First-principles data

NaCoF4(0 1 0) surface [Cmmm, no. 65], 14.2 Å film | PET-OMat-S (machine-learned potential) | surface energy per unit area: 0.16 J/m2
Na2CoGaO4(0 1 0) surface [C2/m, no. 12], 7.3 Å film | r2SCAN+rVV10 | surface energy per unit area: 1.94 J/m2
Ag3Pd(1 1 1) surface [Pm-3m, no. 221], 11.8 Å film | EAM (force field) | surface energy per unit area: 1.03 J/m2
IrSi2(1 1 1) surface [Fm-3m, no. 225], 6.6 Å film | DFT-LDA (remark: doubtful: it includes the strain energy of another functional's geometry) | surface energy per unit area: 1.20 J/m2
ordered Sc0.75In0.25N(11-20) surface [R-3m, no. 166], 8.0 Å film | r2SCAN meta-GGA (remark: doubtful: it includes the strain energy of another functional's geometry) | surface energy per unit area: 2.68 J/m2
SnGe2SeTe2(11-20) surface [P3m1, no. 156], 4.2 Å film | PET-OMAD-S (machine-learned potential) | surface energy per unit area: 0.24 J/m2
orthorhombic CaTiO3 [Pnma], (100) surface, 5.4 Å film | SevenNet-l3i5 (machine-learned potential) | surface energy per unit area: 0.83 J/m2
CoPtNi(0 0 1) surface [P2/m, no. 10], 19.2 Å film | DFT (PBE) | surface energy per unit area: 1.37 J/m2
L12 LuPd3(1 1 1) surface, 6.9 Å film | PET-MAD-S 1.6 (machine-learned potential) | surface energy per unit area: 1.59 J/m2
cubic Ti2C(0 0 1) surface, 6.5 Å film | DFT (PBEsol) (remark: doubtful: it includes the strain energy of another functional's geometry) | surface energy per unit area: 2.15 J/m2
CdSnPBi(11-20) surface [R3m, no. 160], 8.9 Å film | PET-MAD-S 1.6 (machine-learned potential) | surface energy per unit area: 0.48 J/m2
Ga2AlN3(0 1 0) surface [Imm2, no. 44], 9.5 Å film | DFT (PBE) (remark: doubtful: it includes the strain energy of another functional's geometry) | surface energy per unit area: 1.78 J/m2
alpha-quartz SiO2 [P3121], (0001) surface, 7.3 Å film | DFT (PBE) | surface energy per unit area: 2.22 J/m2 [lab value: SiO2 (quartz, P3121): mean surface energy 0.78 J/m² (powder)]
MgZnSe2 [R3m], (11-20) surface, 6.1 Å film | MACE-MPA-0 (machine-learned potential) | surface energy per unit area: 0.39 J/m2
TiC(10-10) surface [P63/mmc, no. 194], 12.4 Å film | DFT-LDA (remark: doubtful: it includes the strain energy of another functional's geometry) | surface energy per unit area: 2.14 J/m2 [lab value: TiC (Fm-3m): mean surface energy 1.19 J/m² (face)]
NiAl2(0 0 1) surface [Immm, no. 71], 12.0 Å film | r2SCAN meta-GGA (remark: doubtful: it includes the strain energy of another functional's geometry) | surface energy per unit area: 1.83 J/m2
chalcopyrite CuGaS2(1 1 0) surface, 7.6 Å film | DFT (PBE) | surface energy per unit area: 0.42 J/m2
rock-salt PbSe [Fm-3m], (110) surface, 8.8 Å film | r2SCAN+rVV10 (remark: doubtful: it includes the strain energy of another functional's geometry) | surface energy per unit area: 0.47 J/m2
ordered MgS0.25Se0.75(11-20) surface [R3m, no. 160], 8.2 Å film | DFT-LDA | surface energy per unit area: 0.59 J/m2
AlBN2(11-20) surface [P3m1, no. 156], 8.6 Å film | SevenNet-0 (machine-learned potential) | surface energy per unit area: 0.90 J/m2
B11 TiCu(1 0 0) surface, 9.4 Å film | RPBE | surface energy per unit area: 1.81 J/m2
MnFeNi2 [Pmmm], (110) surface, 6.0 Å film | DFT (PBEsol) (remark: not the ground state) | surface energy per unit area: 2.45 J/m2
Li2HCl(11-20) surface [R-3m, no. 166], 15.0 Å film | PET-MAD-S 1.6 (machine-learned potential) | surface energy per unit area: 0.29 J/m2
MgTiAgTl(1 1 0) surface [F-43m, no. 216], 12.0 Å film | RPBE (remark: doubtful: it includes the strain energy of another functional's geometry) | surface energy per unit area: 0.64 J/m2